Computed values

At the r²SCAN+rVV10 shifted to the HSE06 gap level, Ba2Bi2O2Te3 [C2/m] shows a computed absorption onset energy minus bandgap of 0.16 eV, an energy at which direct absorption first reaches 10 per micrometre of 2.05 eV and an ideal solar cell efficiency for a 0.5 μm thick absorber with direct absorption only of 23.8 %. According to DFT (r2SCAN), HfTi2 [P6/mmm] has a λ at the reflectance dip of 410 nm and a dip reflectance of 51 %. At the r²SCAN+rVV10 level, Tl<sub>3</sub>Ba<sub>2</sub>NpS<sub>6</sub> [C2/m, monoclinic] shows a separation of the two highest valence bands in the VBM spin channel of 0.31 eV. According to r²SCAN shifted to the HSE06 gap, Ba<sub>3</sub>DyRhO<sub>6</sub> [R-3c, rhombohedral] (remark: 4f levels left out) has an energy at which direct absorption first reaches 1 per micrometre of 3.91 eV, a computed absorption onset energy minus bandgap of 0.07 eV, an energy at which direct absorption first reaches 10 per micrometre of 4.13 eV, a linear absorption coefficient (direct transitions, 589 nm) of 0.00 per μm and an ideal solar cell efficiency for a 0.5 μm thick absorber with direct absorption only of 0.1 %.